Computed values

## MoO2Cl2 on clean GaN(10-10), adsorbed as the whole molecule, 1.01 per square nanometre
RPBE-D3//r2SCAN+rVV10 results
remark: not checked against measurements; partly dissociated, with a bond stretched by over 18%; at best metastable, as a reacted form is lower in r2SCAN+rVV10
E_ads (negative for stable adsorption): -2.70 eV

## clean α-Al2O3(0001), F atom (bonded to S, and to Al of the surface) of intact adsorbed SF6, adsorbate coverage of 0.73 per nm²
PBEsol ΔSCF on r2SCAN+rVV10 geometries results
remark: not checked against measurements; less sure, as electrons probably drifted into a level that the hole pulls down
F 1s XPS chemical shift referenced to the F atom bonded to S in the free SF6 molecule: -0.51 eV

## gaseous AlMe(dmae), name: (2-dimethylaminoethoxo)(methyl)aluminium
ωB97M-V without VV10//ωB97X-D3(BJ) results
μ_tot: 5.31 D

## methylated amorphous SiO2 (a model of SiOCH), with 2.8 Si-CH3 and 1.4 OH per nm², reaction [C2H3O2]* + Ru(EtCp)(NC4H4) → EtCp* + [C2H3O2]Ru(NC4H4) (Ru(EtCp)(NC4H4) = (ethylcyclopentadienyl)(pyrrolyl)ruthenium) at a full inhibitor layer of acetic acid (bound by AcOH + OH* → C2H3O2* + H2O; 0.7 per nm²), 1.45 nm² cell
HSE06-D3(BJ)//r2SCAN+rVV10 results
remark: not checked against measurements; one patch of a glass that a learned potential made; the by-product is still bonded; the slab may have a lower form
reaction energy ΔE_r from isolated reactants to the intermediate before by-product release: 2.33 eV

## *AlF3 → *AlF2 + *F over Rh(211)
RPBE//rev-vdW-DF2 results
forward barrier E_a,fwd, referenced to the adsorbed reactant: 0.67 eV
transition-state energy referenced to the vapour-phase reactant: -0.21 eV

## a-Si3N4 slab terminated by NH2 (4.3 nm⁻²) and NH (4.3 nm⁻²), MoF6 adsorbed, cell footprint 1.16 nm²
optB88-vdW//r2SCAN+rVV10 results
remark: not checked against measurements; one patch of a glass that a learned potential made; the slab has a lower form
adsorption energy of the intact molecule, negative when bound: -1.14 eV

## the reaction Mo(PhMe)2(g) + 7 chd(g) → Mo(s) + 28/3 C6H6(g) + 8 H2(g), chd: 1,3-cyclohexadiene
ωB97M-V with measured sublimation enthalpies results
remark: this method missed its lab check
ΔH_rxn(298 K): -2.69 eV

## V_Hf on the Hf/Si-terminated (101) surface of CuAl2-type Hf2Si, ideal bulk truncation, energetically most favorable termination
GGA-PBEsol results
remark: the same calculation in r2SCAN missed its lab check on pure metals' adatoms; this ideal face wouldn't be stable in equilibrium; the path runs obliquely to this direction
activation energy for migration along [-1-11]: 2.43 eV
Q_∥ (E_f + E_m) for diffusion parallel to [-1-11], stoichiometric crystal at 300 °C: 3.13 eV
energy barrier to migration at right angles to [-1-11]: 2.43 eV
Q_⊥ (E_f + E_m) for diffusion perpendicular to [-1-11], stoichiometric crystal at 300 °C: 3.13 eV